r2SCAN+rVV10 predicts that a C atom (in C7H12HfNO; bonded to H, 2 C and Hf; one of 5 alike) of the adsorbed product of the step O-Hf(C5H5)(NMe2)2* + H2O → O-Hf(C5H5)(NMe2)(OH)* + HNMe2 (earlier: HfCp(NMe2)3 binds at O-H and loses NMe2 as HNMe2) on hydroxylated m-HfO2(-111) with terminal and bridging OH coverages of 2.3 and 2.3 nm⁻² (surface coverage 0.76 nm⁻²) (remark: the product may have lower forms) has a bond length C-H of 1.08 Å, a shortest bond length C-C of 1.41 Å, a longest bond length C-C of 1.42 Å, a bond length C-Hf of 2.56 Å and a height above the adsorbate-free surface's top heavy atom of 3.4 Å.
r2SCAN meta-GGA gives the hydrogen–carbon complex (H_{i}–C_{O}) in alpha-Al2O3 (charge state +1, C1 symmetry) a bond length C-H (at the defect) of 1.076 Å and a net spin moment of 0 μB.
r2SCAN+rVV10 predicts that a C atom (in C5H13OSi; bonded to 3 H and C; one of 2 alike) of the adsorbed product of the step O-SiMe2(NMe2)* + iPrOH → O-SiMe2(OiPr)* + HNMe2 (earlier: SiMe2(NMe2)2 binds at O-H and loses NMe2 as HNMe2) on α-cristobalite SiO2(101) with 4.9 Q³ silanols/nm² (surface coverage 0.61 nm⁻²) (remark: the product may have lower forms) has a bond length C-H of 1.09 Å, a bond length C-C of 1.51 Å and a height above the adsorbate-free surface's top heavy atom of 1.5 Å.
r2SCAN+rVV10 gives a C atom (bonded to H and 2 C) of intact adsorbed hexafluoroacetylacetone (enol) on bare Si(100), with buckled dimers (p(2×2)) (coverage 0.85 per nm²) a bond length C-H of 1.08 Å, a shortest bond length C-C of 1.34 Å, a longest bond length C-C of 1.50 Å and a height above the adsorbate-free surface's top heavy atom of 2.3 Å.
r2SCAN+rVV10 predicts that a C atom (in C8H13Pt; bonded to H and 2 C, and to 2 Mo of the surface) of the adsorbed product of the step Pt(MeCp)Me3 → Pt(MeCp)Me2* + Me* on clean Mo(110) (surface coverage 0.89 nm⁻²) (remark: the product may have lower forms) has a bond length C-H of 1.09 Å, a shortest bond length C-C of 1.50 Å, a longest bond length C-C of 1.53 Å, a shortest bond length C-Mo (to the surface) of 2.26 Å, a longest bond length C-Mo (to the surface) of 2.41 Å and a height above the adsorbate-free surface's top heavy atom of 2.0 Å.
r2SCAN+rVV10 gives a C atom (bonded to 2 H, C and Ga; one of 3 alike) of intact adsorbed GaEt3 on (111) surface of iridium with 25% of its fcc hollows occupied by oxygen in a 2×2 superstructure (surface coverage 0.98 nm⁻²) (remark: at best metastable, as a reacted form is lower) a bond length C-H of 1.10 Å, a bond length C-C of 1.51 Å, a bond length C-Ga of 2.00 Å and a height above the adsorbate-free surface's top heavy atom of 2.4 Å.
r2SCAN+rVV10 predicts that a C atom (in C2H6In; bonded to 3 H and In; one of 2 alike) of the adsorbed product of the step N-H* + InMe3 → N-InMe2* + CH4 on β-Si3N4(0001) with 6.0 NH2 and 6.0 NH per nm² (coverage 0.67 per nm²) (remark: the product may have lower forms) has a bond length C-H of 1.09 Å, a bond length C-In of 2.21 Å and a height above the adsorbate-free surface's top heavy atom of 2.2 Å.
r2SCAN+rVV10 gives a C atom (in C14H17Ru; bonded to 2 H and 2 C; one of 2 alike) of the adsorbed product of the step Ru(EtCp)2 → C14H17Ru* + H* (Ru(EtCp)2 dissociates at a C-H bond of an ethyl's CH3) on O-precovered Ru(0001) (0.25 ML, hcp sites, 2×2) (surface coverage 0.99 nm⁻²) (remark: the product may have lower forms) a bond length C-H of 1.10 Å, a shortest bond length C-C of 1.50 Å, a longest bond length C-C of 1.52 Å and a height above the adsorbate-free surface's top heavy atom of 2.7 Å.